Computed values

Calculations on the etch step (*O)2SiF2 + H2O(g) → (*O)SiF2(OH) + *OH (H2O breaking the Si-O back bond; once the site has reacted with 1 HF) on amorphous SiO2 surface with 4.1 fluorine atoms per square nanometer (at the Si atom initially bonded to two F (1.56, 1.57 Å) and two O (1.60, 1.60 Å), 1.60 Å bond cleaved, 1.45 nm² surface cell) with transition-state theory on rev-vdW-DF2//r2SCAN+rVV10 (remark: r2SCAN+rVV10 missed its lab check on barriers; one patch of a glass that a learned potential made; one site of one small amorphous model; the surface is metastable, as it has a lower form) yield a log10 of the forward rate per vacant site (s⁻¹) from the gas at a reactant partial pressure of 1 Torr and 25 °C of -8.6, a log10 of the forward rate per vacant site (s⁻¹) from the gas at a reactant partial pressure of 1 Torr and 250 °C of -4.1, a log10 of the forward rate per vacant site (s⁻¹) from the gas at a reactant partial pressure of 1 Torr and 600 °C of -1.6, a log10 of the rate constant in s⁻¹ for reaction from the adsorbed state at 25 °C of -3.8, a log10 of the rate constant in s⁻¹ for reaction from the adsorbed state at 250 °C of 3.0 and a log10 of the rate constant in s⁻¹ for reaction from the adsorbed state at 600 °C of 6.6.